Computed values

When a neutral Sr-on-Mg antisite (8-fold site) in Sr4Mg3Al (P4/mmm) (32-atom cell) is calculated with HSEsol, the density of states within about 0.4 eV of the Fermi level is 0.674 states/eV per atom.

When P replacing Se (next to 3 Zr) in trigonal Hf$_{2}$ZrSe$_{2}$Te$_{4}$ (P3m1, #156) (1 in 8) is calculated with MS-B86bl, the density of states within about 0.4 eV of the Fermi level is 0.207 states/eV per atom.

When Y substituting for Sc in Sc2TiNbGe2 (P-4m2) (1 in 8) is calculated with HSE, the density of states within about 0.4 eV of the Fermi level is 0.529 states/eV per atom.

We ran HSE12s on trigonal Hf$_{4}$TaSe$_{10}$ (P-3m1, #164) and found that its density of states within about 0.4 eV of the Fermi level is 0.186 states/eV per atom.

When VIr3 (Pm-3m) is calculated with r²SCAN, the density of states within about 0.4 eV of the Fermi level is 0.575 states/eV per atom.

We ran GGA-PBEsol on Cd replacing Al (9-fold site) in tetragonal PdAl$_{5}$ (I4/mcm, #140) (1 in 40) and found that its density of states within about 0.4 eV of the Fermi level is 0.289 states/eV per atom.

When Sb replacing Si (6-fold site) in trigonal TiTaSi (P31m, #157) (1 in 9) is calculated with HSEsol (remark: doubtful: the average over energy may be far from the value at the Fermi level itself, and can even change the other way), the density of states within about 0.4 eV of the Fermi level is 0.572 states/eV per atom.

When a neutral Fe-on-Pt antisite defect (next to 2 Fe, 7 Pd and 3 Pt) in monoclinic Fe$_{2}$Pt$_{5}$Pd$_{5}$ (C2/m, #12) (36-atom cell) is calculated with TM, the density of states within about 0.4 eV of the Fermi level is 0.908 states/eV per atom, the spin polarisation near the Fermi level is -19.57 %, the net spin moment of the cell is 31.57 μB and the largest spin moment on one atom is 3.311 μB.

When O substituting for N (site 3 of 6) in Ta5W2CN6 (P3m1) (16.7% O) is calculated with BLYP, the density of states within about 0.4 eV of the Fermi level is 0.326 states/eV per atom.

We ran r²SCAN on a neutral Au vacancy in tetragonal MnAuZn$_{2}$ (I-4m2, #119) (32-atom cell) and found that its density of states within about 0.4 eV of the Fermi level is 0.351 states/eV per atom, its spin polarisation near the Fermi level is -25.49 %, its net spin moment of the cell is 32.25 μB and its largest spin moment on one atom is 4.118 μB.

We ran DFT-LDA on tetragonal MgRh$_{4}$Zn$_{2}$In (P4/mmm, #123) and found that its density of states within about 0.4 eV of the Fermi level is 0.583 states/eV per atom.

When Zn replacing Pd in tetragonal PdNi$_{2}$Sn (P4/mmm, #123) (1 in 8) is calculated with r²SCAN (remark: doubtful: the average over energy may be far from the value at the Fermi level itself, and can even change the other way), the density of states within about 0.4 eV of the Fermi level is 0.470 states/eV per atom.

We ran HSE on rhombohedral Ba$_{8}$Sr$_{6}$Ir (R-3, #148) and found that its density of states within about 0.4 eV of the Fermi level is 1.013 states/eV per atom.

We ran GGA-PBEsol on Ag substituting for Cu (site 3 of 3) in Cu2C3S3 (P-1) (1 in 8) (remark: doubtful: the average over energy may be far from the value at the Fermi level itself, and can even change the other way) and found that its density of states within about 0.4 eV of the Fermi level is 0.209 states/eV per atom.

We ran GGA-PBEsol on Cl replacing Se (next to 4 Ca and 2 Y) in tetragonal Ca$_{4}$YSe$_{5}$ (I4/m, #87) (1 in 15) and found that its density of states within about 0.4 eV of the Fermi level is 0.272 states/eV per atom.

We ran r²SCAN on In substituting for Ag (site 1 of 2) in MnAu12Ag3 (P4/mmm) (1 in 6) and found that its density of states within about 0.4 eV of the Fermi level is 0.289 states/eV per atom, its spin polarisation near the Fermi level is -5.62 %, its net spin moment of the cell is 9.264 μB and its largest spin moment on one atom is 4.467 μB.